Calculated properties

| crystal | system | functional | remark | log10 of the equilibrium site occupancy (fraction of sites) by the intact molecule at 250 °C, neglecting reactions |
|---|---|---|---|---|
| amorphous Si3N4 with 4.3 NH2 and 4.3 NH per 100 Å² of surface | tetrakis(dimethylamido)titanium adsorbed on a full inhibitor layer of acetylacetone (enol) (bound by Hacac + NH2* → C5H7O2* + NH3; 3.4 per nm²), 1.16 nm² cell, gas at 10 Pa | transition-state theory on ωB97M-V//r2SCAN+rVV10 | not checked against measurements; one patch of a glass that a learned potential made; the slab has a lower form; with estimated vibrations | -7.8 |
| methylated a-SiO2 (SiOCH model) with 2.8 Si-CH3 and 1.4 OH per nm² | WF6 adsorbed, 1.45 nm² cell, gas at 10 Pa | transition-state theory on ωB97M-V//r2SCAN+rVV10 | not checked against measurements; one patch of a glass that a learned potential made; the slab may have a lower form | -7.8 |
| W(110) (clean surface) | HfI4 adsorbed on a full inhibitor layer of acetic acid (bound by AcOH → C2H3O2* + ½ H2; 7.4 per nm²), 1.48 nm² cell, gas at 10 Pa | transition-state theory on optB88-vdW//r2SCAN+rVV10 | not checked against measurements; with estimated vibrations | -8.8 |
| Ru(0001) (clean surface) | tricarbonyl(trimethylenemethane)ruthenium adsorbed on a full inhibitor layer of acetylacetone (enol) (bound by Hacac → C5H7O2* + ½ H2; 2.5 per nm²), 1.57 nm² cell, gas at 10 Pa | transition-state theory on rev-vdW-DF2//r2SCAN+rVV10 | not checked against measurements; with estimated vibrations | -9.9 |